With r²SCAN, of the electrons alone, at long wavelengths, we obtain for Li4Sc3Zr7Ir8Cu3Sn6Sb4 [Cm] an optical index n of 4.242 and a birefringence δ of 0.026.
With HSE06, of the electrons alone, at long wavelengths, we obtain for LaHfTaO6 [Pna21] an optical index n of 2.052 and a birefringence δ of 0.055.
Calculations on NaSiO(OH)3 [R-3] with r²SCAN, of the electrons alone, at long wavelengths yield an optical index n of 1.515 and a birefringence δ of 0.014.
With r²SCAN, of the electrons alone, at long wavelengths, we obtain for Ba2GaTaO6 [Fm-3m] an optical index n of 2.120 and a birefringence δ of 0.000.
With r²SCAN, of the electrons alone, at long wavelengths, we obtain for Na5O2(OH) [Cmc21] an optical index n of 1.619 and a birefringence δ of 0.014.
With r²SCAN, of the electrons alone, at long wavelengths, we obtain for Mg3In28CrN32 [P3m1] an optical index n of 2.901 and a birefringence δ of 0.030.
With r²SCAN, of the electrons alone, at long wavelengths, we obtain for kyanite (Al2SiO5) an optical index n of 1.710 and a birefringence δ of 0.014. Experimentally, it has a refractive index of 1.72 (kyanite, at 589 nm) and a size of the birefringence of 0.016 (kyanite, single crystal, at 589 nm, maximum birefringence).
With HSEsol, of the electrons alone, at long wavelengths, we obtain for CaFe2O4-type MgAl2O4 an optical index n of 1.751 and a birefringence δ of 0.011. When MgAl2O4 (spinel, Fd-3m) is measured, the refractive index is 1.719 (at 589 nm, artificial).
With HSE06, of the electrons alone, at long wavelengths, we obtain for BeSiN2 [Pmc21] an optical index n of 2.056 and a birefringence δ of 0.052.
With r²SCAN0, of the electrons alone, at long wavelengths, we obtain for ScAlO3 perovskite [Pnma] an optical index n of 1.924 and a birefringence δ of 0.044.
Calculations on Tm2Hf2O7 [Ama2] with r²SCAN, of the electrons alone, at long wavelengths yield an optical index n of 2.048 and a birefringence δ of 0.050.
Calculations on ZnMo2O7 [P21] with r²SCAN, of the electrons alone, at long wavelengths yield an optical index n of 1.768 and a birefringence δ of 0.104.
Calculations on Zn4Ti3Ge3O16 [P1] with r²SCAN, of the electrons alone, at long wavelengths yield an optical index n of 2.159 and a birefringence δ of 0.102.